Calculated properties

Crystal; Symmetry; System; Method; Remark; Result
SnNbSe₄ (tin niobium selenide); P3m1; -; r2SCAN+rVV10; the magnetic order is undecided; magnetic moment per atom 0.15 Bohr magnetons per atom
Ba₂CuO₂(BO₃); I4̄2m; -; r²SCAN; -; magnetic moment per atom 0.11 Bohr magnetons per atom
BaMnFe₃ScO₈; P3; -; r2SCAN+U; -; mean atomic volume 13.1 Å³ per atom
intermetallic MoRh₂Cu; P2₁/m; -; r²SCAN; -; magnetic moment per atom 0.00 Bohr magnetons per atom
CsAgFeCrV2O9; P21/m; -; HSE; -; computed electronic band gap 2.93 eV
rutile RuO₂; -; spin-restricted; r²SCAN; -; "shear modulus G 106 GPa; modulus of elasticity 283 GPa"
Chevrel-phase Mo₃Te₄; -; spin-restricted; r2SCAN+rVV10; -; heat of formation -0.29 eV per atom
CrN₂ (chromium nitride); P6̄m2; -; r²SCAN; -; "shear modulus G 253 GPa; modulus of elasticity 610 GPa"